Calculated properties

Crystal, Space group, Theory, Remark, Result, expt.
monoclinic Co3Sn5Si, C2/m, r2SCAN, the magnetic order is undecided, maximum local magnetic moment 0.82 μ_B; spontaneous magnetization 0.10 T; absolute value of the spin polarization at EF 3 %; ferromagnetic stabilization energy relative to the lowest competing magnetic order 3 meV per magnetic atom, -
double perovskite LiSm2IrO6, -, r2SCAN, 4f moments left out, maximum local magnetic moment 0.80 μ_B; spontaneous magnetization 0.00 T; ferromagnetic stabilization energy relative to the lowest competing magnetic order -6 meV per magnetic atom, -
triclinic AgHf14ZrO32, P1, PBE0, the magnetic order is undecided, maximum local magnetic moment 0.51 μ_B; spontaneous magnetization 0.02 T, -
fcc RhH, -, r2SCAN, -, maximum local magnetic moment 0.63 μ_B; spontaneous magnetization 0.52 T; absolute value of the spin polarization at EF 43 %; ferromagnetic stabilization energy relative to the lowest competing magnetic order 35 meV per magnetic atom, -
cubic Th2C, Fd-3m, r2SCAN, the magnetic order is undecided, maximum local magnetic moment 0.06 μ_B; spontaneous magnetization 0.09 T; absolute value of the spin polarization at EF 21 %, -
monoclinic Fe3CoGa, Cm, r2SCAN+rVV10, -, maximum local magnetic moment 2.90 μ_B; spontaneous magnetization 1.87 T; absolute value of the spin polarization at EF 26 %; ferromagnetic stabilization energy relative to the lowest competing magnetic order 57 meV per magnetic atom, -
CaMg14FeSi8O32, P-1, r2SCAN+U, the magnetic order is undecided, maximum local magnetic moment 3.49 μ_B; spontaneous magnetization 0.08 T; ferromagnetic stabilization energy relative to the lowest competing magnetic order 0.0 meV per magnetic atom, -
Ba24RhMo7O48, P-1, r2SCAN, the magnetic order is undecided, maximum local magnetic moment 1.24 μ_B; spontaneous magnetization 0.03 T; ferromagnetic stabilization energy relative to the lowest competing magnetic order 0.0 meV per magnetic atom, -
triclinic Y11PtF36, P1, r2SCAN, -, maximum local magnetic moment 0.55 μ_B; spontaneous magnetization 0.00 T; ferromagnetic stabilization energy relative to the lowest competing magnetic order -1 meV per magnetic atom, -
monoclinic AuIn31Te16Se32, Cm, r2SCAN+rVV10, -, maximum local magnetic moment 0.31 μ_B; spontaneous magnetization 0.00 T; ferromagnetic stabilization energy relative to the lowest competing magnetic order -3 meV per magnetic atom, -
MnRh6Zn5, Cmmm, r2SCAN, -, maximum local magnetic moment 3.64 μ_B; spontaneous magnetization 0.00 T; absolute value of the spin polarization at EF 0.00 %; ferromagnetic stabilization energy relative to the lowest competing magnetic order -51 meV per magnetic atom, -
orthorhombic Hf4Mn2In5, Pbam, r2SCAN, -, maximum local magnetic moment 3.37 μ_B; spontaneous magnetization 0.28 T; absolute value of the spin polarization at EF 1 %; ferromagnetic stabilization energy relative to the lowest competing magnetic order 17 meV per magnetic atom, -
tetragonal NbCoRu, I4mm, r2SCAN, -, maximum local magnetic moment 1.81 μ_B; spontaneous magnetization 0.50 T; absolute value of the spin polarization at EF 73 %; ferromagnetic stabilization energy relative to the lowest competing magnetic order 10 meV per magnetic atom, -
orthorhombic Ba7Cu24MgO32, Fmm2, HSE06, the magnetic order is undecided, maximum local magnetic moment 0.70 μ_B; spontaneous magnetization 0.00 T; ferromagnetic stabilization energy relative to the lowest competing magnetic order -97 meV per magnetic atom, -
tetragonal Ba3SnN, P4/mmm, r2SCAN, the magnetic order is undecided, maximum local magnetic moment 0.34 μ_B; spontaneous magnetization 0.06 T; absolute value of the spin polarization at EF 62 %; ferromagnetic stabilization energy relative to the lowest competing magnetic order 0.0 meV per magnetic atom, -
tetragonal LiSr8, I4/mmm, r2SCAN, -, maximum local magnetic moment 0.05 μ_B; spontaneous magnetization 0.00 T; absolute value of the spin polarization at EF 0.00 %, -
Mn2SiO4 olivine, -, r2SCAN, -, maximum local magnetic moment 4.21 μ_B; spontaneous magnetization 0.00 T; ferromagnetic stabilization energy relative to the lowest competing magnetic order -38 meV per magnetic atom, "ordered moment = 4.33 μB (tephroite, single crystal, for Mn, 20 K, M2 site, antiferromagnetic component, in applied magnetic field, polarized neutron diffraction)"
monoclinic Li23AgMn4Cl32, C2/m, r2SCAN+U, the magnetic order is undecided, maximum local magnetic moment 4.48 μ_B; spontaneous magnetization 0.00 T; ferromagnetic stabilization energy relative to the lowest competing magnetic order -1 meV per magnetic atom, -
orthorhombic LiCuMnO4, Imma, r2SCAN, -, maximum local magnetic moment 2.52 μ_B; spontaneous magnetization 0.17 T; ferromagnetic stabilization energy relative to the lowest competing magnetic order -76 meV per magnetic atom, -
tetragonal PtCrSbO6, P4_2nm, r2SCAN+U, -, maximum local magnetic moment 2.41 μ_B; spontaneous magnetization 0.00 T; ferromagnetic stabilization energy relative to the lowest competing magnetic order -3 meV per magnetic atom, -
orthorhombic Gd3AlO6, Cmc2_1, r2SCAN+rVV10, the magnetic order is undecided, maximum local magnetic moment 6.85 μ_B; spontaneous magnetization 0.60 T; ferromagnetic stabilization energy relative to the lowest competing magnetic order -4 meV per magnetic atom, -
trigonal ScTi2N2, P-3m1, r2SCAN+rVV10, -, maximum local magnetic moment 0.28 μ_B; spontaneous magnetization 0.00 T; absolute value of the spin polarization at EF 0.00 %; ferromagnetic stabilization energy relative to the lowest competing magnetic order -7 meV per magnetic atom, -
tetragonal Co4Ni5, I4/mmm, r2SCAN, -, maximum local magnetic moment 1.98 μ_B; spontaneous magnetization 1.33 T; absolute value of the spin polarization at EF 73 %; ferromagnetic stabilization energy relative to the lowest competing magnetic order 84 meV per magnetic atom, -
triclinic K24Ag7LaF48, P-1, r2SCAN, the magnetic order is undecided, maximum local magnetic moment 0.95 μ_B; spontaneous magnetization 0.05 T; ferromagnetic stabilization energy relative to the lowest competing magnetic order -1 meV per magnetic atom, -